Calculated properties

Q: What does r2SCAN+rVV10 give for the Au(111)/w-GaN(0001)/Au(111) capacitor in short circuit (single-domain film of 8 cation layers, abrupt interfaces, fcc-Au coherently strained to the film) (remark: not checked against measurements)?
A: The internal electric field along the film normal (positive along the polarization) is -4.5 MV/cm.

Task: estimate the LDA on r2SCAN+rVV10 geometries result for the Pd(111)/w-GaN(0001)/Pd(111) capacitor in short circuit (single-domain film of 8 cation layers, abrupt interfaces, fcc-Pd coherently strained to the film) (remark: not checked against measurements).
Answer: internal electric field along the film normal (positive along the polarization) -1.2 MV/cm